DFT results

bcc-Mo(110)/H/bcc-Mo(110) with an interfacial H areal density of 3.6 nm⁻² (listed from the bottom up, close-packed rows parallel) was studied in r2SCAN (remark: an idealized interface), where its areal Bader charge density of the H equals -2.0 e/nm².
the bcc W(110) / 3.5 H atoms per nm² / bcc W(110) junction (listed from the bottom up, close-packed rows parallel) was studied in r2SCAN (remark: an idealized interface), where its areal Bader charge density of the H equals -2.1 e/nm².
Within r2SCAN, the hcp Ru(0001)/12.3 H atoms per nm²/hcp Ru(0001) junction (listed from the bottom up, close-packed rows parallel) (remark: an idealized interface) is found to have an areal Bader charge density of the H of -2.8 e/nm².